1. cubic TiPbO3 [Pm-3m, no. 221]: r²SCAN density 8.259 g/cm³, mean distance to the nearest neighbour 2.131 Å, lattice constant a 3.935 Å, mean distance from the Ti site to its 6 nearest neighbours 1.968 Å; vs observed: a = 3.961 Å (cubic perovskite); TiPbO3 (macedonite, tetragonal, P4mm): density 7.82 g/cm³ (natural mineral)
2. AlSrLi3Te4 [P-43m, no. 215], under biaxial strain of +2% in the (001) plane: PBE density 3.670 g/cm³, mean distance to the nearest neighbour 2.809 Å, shortest distance from Al to its first shell of neighbours 2.672 Å, longest distance from Al to its first shell of neighbours 2.672 Å, strain normal to the (001) plane -1.926 %
3. B20 RuSi: PBE density 8.082 g/cm³, mean distance to the nearest neighbour 2.394 Å, lattice constant a 4.735 Å, mean distance from the Ru site to its 13 nearest neighbours 2.709 Å; vs observed: density 8.3 g/cm³ (cubic, T^4), a = 4.703 Å (FeSi type)
4. Sc3B2N5 [I4/mmm, no. 139]: PBEsol density 3.788 g/cm³, mean distance to the nearest neighbour 1.805 Å, lattice constant a 3.068 Å, lattice constant c 21.10 Å, mean distance from the B site to its 6 nearest neighbours 2.141 Å
5. ZrSi7C8 [P3m1]: PBE density 3.567 g/cm³, mean distance to the nearest neighbour 1.917 Å, lattice constant a 3.141 Å, lattice constant c 20.92 Å, mean distance from the Zr site to its 4 nearest neighbours 2.131 Å
6. L10 GaTi [P4/mmm, no. 123]: PBEsol density 6.458 g/cm³, mean distance to the nearest neighbour 2.775 Å, lattice constant a 2.777 Å, lattice constant c 3.921 Å, mean distance from the Ti site to its 12 nearest neighbours 2.775 Å
7. Ga3Y [Pm-3m, no. 221]: r²SCAN density 6.465 g/cm³, mean distance to the nearest neighbour 3.002 Å, lattice constant a 4.246 Å, mean distance from the Y site to its 12 nearest neighbours 3.002 Å
8. InAlN2 [Pmma, no. 51]: rev-vdW-DF2 density 4.156 g/cm³, mean distance to the nearest neighbour 1.868 Å, lattice constant a 7.000 Å, lattice constant b 3.280 Å, lattice constant c 5.910 Å, mean distance from the In site to its 3 nearest neighbours 2.051 Å
9. CaSO4 [F-43m, no. 216]: PBEsol density 1.492 g/cm³, mean distance to the nearest neighbour 1.598 Å, lattice constant a 8.463 Å, mean distance from the Ca site to its 4 nearest neighbours 2.183 Å; vs observed: CaSO4 (orthorhombic, Cmcm): density 2.96 g/cm³ (298 K)
10. WNb [Cmme, no. 67]: PBE density 13.52 g/cm³, mean distance to the nearest neighbour 2.760 Å, lattice constant a 3.229 Å, lattice constant b 4.574 Å, lattice constant c 9.209 Å, mean distance from the Nb site to its 14 nearest neighbours 3.018 Å
11. Sr2LaNbO6 [P4/mmm]: PBEsol density 5.279 g/cm³, mean distance to the nearest neighbour 2.241 Å, lattice constant a 4.292 Å, lattice constant c 8.589 Å, mean distance from the La site to its 6 nearest neighbours 2.232 Å
12. BAl2As2Sb [Cm, no. 8]: PBE density 4.251 g/cm³, mean distance to the nearest neighbour 2.284 Å, lattice constant a 13.14 Å, lattice constant b 3.905 Å, lattice constant c 5.661 Å, β of the conventional cell 115.2 °
13. B5P4Sb [Imm2, no. 44]: PBE density 3.863 g/cm³, mean distance to the nearest neighbour 1.987 Å, lattice constant a 3.311 Å, lattice constant b 16.59 Å, lattice constant c 4.692 Å, mean distance from the B site to its 4 nearest neighbours 2.035 Å
14. VN [P63/mmc]: PBE density 6.299 g/cm³, mean distance to the nearest neighbour 2.054 Å, lattice constant a 2.770 Å, lattice constant c 5.153 Å, shortest distance from V to another atom 2.054 Å; vs observed: VN (face-centred cubic, Fm-3m): density 6.1 g/cm³
15. GdZn [Pm-3m]: PBE density 7.880 g/cm³, mean distance to the nearest neighbour 3.123 Å, lattice constant a 3.607 Å, mean distance from the Gd site to its 8 nearest neighbours 3.123 Å; vs observed: density 7.923 g/cm³ (CsCl type, powder, 302 K, X-ray diffraction), a = 3.6 Å (CsCl type, powder, 302 K, X-ray diffraction)
16. InGaAsSb [R3m, no. 160]: LDA density 5.729 g/cm³, mean distance to the nearest neighbour 2.580 Å, lattice constant a 4.262 Å, lattice constant c 21.07 Å, mean distance from the In site to its 4 nearest neighbours 2.678 Å
17. PbHgMn4 [P-6m2, no. 187]: PBEsol (remark: not the ground state) density 10.66 g/cm³, mean distance to the nearest neighbour 2.635 Å, lattice constant a 4.534 Å, lattice constant c 5.494 Å, mean distance from the Mn site to its first shell of neighbours 2.813 Å
18. ε-CoSi: r²SCAN density 6.864 g/cm³, mean distance to the nearest neighbour 2.293 Å, lattice constant a 4.383 Å, mean distance from the Co site to its 7 nearest neighbours 2.348 Å; vs observed: density 6.65 g/cm³ (cubic), a = 4.43 Å (cubic)
19. NbVO4 [Cmmm]: PBE density 5.158 g/cm³, mean distance to the nearest neighbour 2.000 Å, lattice constant a 6.624 Å, lattice constant b 6.730 Å, lattice constant c 3.002 Å, mean distance from the V site to its 6 nearest neighbours 2.001 Å
20. SnSSe [I2_12_12_1, no. 24]: PBE density 3.887 g/cm³, mean distance to the nearest neighbour 2.484 Å, lattice constant a 6.091 Å, lattice constant b 6.341 Å, lattice constant c 10.17 Å, mean distance from the Sn site to its 4 nearest neighbours 2.505 Å
21. SrSi2 [R-3m, no. 166]: r²SCAN density 3.293 g/cm³, mean distance to the nearest neighbour 2.675 Å, lattice constant a 3.954 Å, lattice constant c 32.13 Å, mean distance from the Sr site to its 7 nearest neighbours 3.216 Å; vs observed: SrSi2 (cubic, P4332): density 3.35 g/cm³
22. TiTaO4 [Cmmm, no. 65]: PBEsol density 7.298 g/cm³, mean distance to the nearest neighbour 1.997 Å, lattice constant a 6.619 Å, lattice constant b 6.748 Å, lattice constant c 2.984 Å, mean distance from the Ti site to its 6 nearest neighbours 1.995 Å
23. ZrTiS2Se2 [P3m1, no. 156]: PBE+D3(BJ) density 4.732 g/cm³, mean distance to the nearest neighbour 2.527 Å, lattice constant a 3.558 Å, lattice constant c 11.56 Å, mean distance from the Zr site to its 6 nearest neighbours 2.596 Å
24. Sn2CoCu4Ag [R3m, no. 160]: PBEsol density 9.552 g/cm³, mean distance to the nearest neighbour 2.558 Å, lattice constant a 4.321 Å, lattice constant c 21.24 Å, mean distance from the Co site to its 8 nearest neighbours 2.588 Å
25. SnIn2Ag [R3m, no. 160]: PBEsol density 7.646 g/cm³, mean distance to the nearest neighbour 2.879 Å, lattice constant a 4.544 Å, lattice constant c 33.25 Å, mean distance from the In site to its first shell of neighbours 3.544 Å
26. double perovskite OsZnBa2O6: PBE density 7.599 g/cm³, mean distance to the nearest neighbour 2.156 Å, lattice constant a 8.180 Å, mean distance from the Zn site to its 6 nearest neighbours 2.143 Å; vs observed: a = 8.098 Å (double perovskite)
27. Al2Nb [Fm-3m, no. 225]: PBE density 4.002 g/cm³, mean distance to the nearest neighbour 2.705 Å, lattice constant a 6.247 Å, mean distance from the Nb site to its 8 nearest neighbours 2.705 Å
28. Ta2Se5 [Cmmm]: PBE density 6.235 g/cm³, mean distance to the nearest neighbour 2.517 Å, lattice constant a 5.165 Å, lattice constant b 15.59 Å, lattice constant c 5.006 Å, mean distance from the Se site to its first shell of neighbours 2.555 Å
29. MoCrN2 [R-3m, no. 166]: PBEsol (remark: not the ground state) density 7.899 g/cm³, mean distance to the nearest neighbour 2.070 Å, lattice constant a 2.921 Å, lattice constant c 15.01 Å, mean distance from the Cr site to its 6 nearest neighbours 2.038 Å
30. Lu4As3P [Pm-3m, no. 221]: PBEsol density 9.209 g/cm³, mean distance to the nearest neighbour 2.782 Å, lattice constant a 5.565 Å, mean distance from the As site to its 6 nearest neighbours 2.782 Å
31. LiNa3BrCl3 [Imm2, no. 44]: PBE density 1.868 g/cm³, mean distance to the nearest neighbour 2.553 Å, lattice constant a 8.664 Å, lattice constant b 8.750 Å, lattice constant c 12.29 Å
32. SnTaS2Se2 [P3m1, no. 156]: PBE+D3(BJ) density 6.722 g/cm³, mean distance to the nearest neighbour 2.582 Å, lattice constant a 3.497 Å, lattice constant c 12.17 Å, mean distance from the Sn site to its 6 nearest neighbours 2.647 Å